| Formula | Space group | Case | Theory | Remark | Base-10 logarithm of the number of vacancies per host atom needed to bind half of the hydrogen atoms at 100 °C | Base-10 logarithm of the number of vacancies per host atom needed to bind half of the hydrogen atoms at 400 °C | Base-10 logarithm of the number of vacancies per host atom needed to bind half of the hydrogen atoms at 800 °C |
|---|---|---|---|---|---|---|---|
| hexagonal titanium silicon carbide (Ti₃SiC₂) | #194 | H at a vacancy trap on the Ti sublattice, energetically most favorable Ti site | RPBE on rescaled r2SCAN geometries | not checked against measurements; the lone vacancy reconstructs, with one Si atom moved from its own site to a site of Ti | -15.5 | -8.6 | -5.3 |